First-principles data

Task: estimate the r2SCAN meta-GGA result for a Zn atom (neighbours O at 1.85, 1.91 and 2.00 Å; nearest metal Ga at 2.87 Å; 1.99 Å from the defect) at an O vacancy (charge +1; the missing O was bonded to 2 In, 1 Ga and 1 Zn; nearest metals Ga at 1.6 Å, Zn at 2.0 Å, In at 2.1 Å, In at 2.5 Å and Zn at 3.3 Å) in a-InGaZnO<sub>4</sub> cooled at a rate of 3 × 10¹² K/s (remark: not checked against measurements; a learned potential made the glass; the isotropic part lacks core polarization; this form is never the stable one in HSE06).
Answer: isotropic part of the ⁶⁷Zn hyperfine interaction 40.1 MHz, ⁶⁷Zn hyperfine tensor eigenvalue closest to zero 29.4 MHz, principal value of A(⁶⁷Zn) with the second-largest magnitude 35.9 MHz and largest-magnitude principal component of the zinc-67 hyperfine interaction 55.0 MHz

Q: What does r2SCAN meta-GGA give for a Zn atom (neighbours O at 1.93, 2.07 and 2.17 Å; H at 1.59 Å; nearest metal Ga at 2.72 Å; 1.59 Å from the defect) at an O vacancy holding one H (charge 0; as H on metal; the missing O was bonded to 1 Ga and 2 Zn; nearest metals Ga at 1.7 Å, Zn at 1.8 Å, Zn at 2.2 Å, Zn at 2.6 Å and Ga at 3.2 Å) in a-InGaZnO (In:Ga:Zn = 1:3:6) (remark: not checked against measurements; a learned potential made the glass; the isotropic part lacks core polarization; this form is never the stable one in HSE06)?
A: The isotropic part of the ⁶⁷Zn hyperfine interaction is -27.0 MHz, the ⁶⁷Zn hyperfine tensor eigenvalue closest to zero is -16.2 MHz, the principal value of A(⁶⁷Zn) with the second-largest magnitude is -28.5 MHz and the largest-magnitude principal component of the zinc-67 hyperfine interaction is -36.3 MHz.